First-principles data

NiCu2Zn in P4/mmm, #123, +1.5% uniaxial strain parallel to [001]
functional: r2SCAN
density of states within about 0.2 eV of the Fermi energy: 0.273 states/eV per atom
E(ε) − E(0): 1.025 meV/atom
uniaxial stress (+ tensile, − compressive): 1.884 GPa

MoSb in P6_3/mmc, #194
functional: PBE
density of states within about 0.2 eV of the Fermi energy: 0.657 states/eV per atom

Li2PtGa in F-43m, #216
functional: rSCAN
density of states within about 0.2 eV of the Fermi energy: 0.323 states/eV per atom
average vF: 9.091 10⁵ m/s

FePdCo2 in I4/mmm, #139, (001) in-plane biaxial strain of -2.4%
functional: WC
density of states within about 0.2 eV of the Fermi energy: 1.000 states/eV per atom
average vF: 3.050 10⁵ m/s
electron spin polarization in an energy window around EF: -69.95 %
highest spin magnetic moment among all atomic sites: 2.786 μ_B

Ag6InSn in P4/mmm, +2% biaxial strain in the (100) plane, other dimensions held
functional: PBE
remark: doubtful
density of states within about 0.2 eV of the Fermi energy: 0.289 states/eV per atom

Ca3VCAs2 in P-6m2, #187
functional: PBEsol
density of states within about 0.2 eV of the Fermi energy: 0.559 states/eV per atom
electron spin polarization in an energy window around EF: 22.56 %
highest spin magnetic moment among all atomic sites: 2.173 μ_B

AuAgSn3 in C2, #5, [001]–[010] shear strain: +1.2%
functional: PBEsol
density of states within about 0.2 eV of the Fermi energy: 0.374 states/eV per atom
E(ε) − E(0): 0.172 meV/atom
τ_shear: 0.198 GPa

AgCoAl in I4mm, #107, (001) in-plane biaxial strain of +4.5%
functional: revPBE
density of states within about 0.2 eV of the Fermi energy: 0.514 states/eV per atom